First-principles data

compound & case & method & shortest Al–Al bond [Å] & max. Al-Al bond distance [Å] & Al–B bond length to the adsorbate [Å] \\
\hline
adsorbate-free Al(111) & surface Al atom (bonded to 9 Al, and to B of the adsorbate; 0.2 Å above the adsorbate-free surface's top heavy atom) beside intact adsorbed BCl3, at a coverage of 0.91/nm² & r²SCAN+rVV10 & 2.81 & 2.97 & 2.22 \\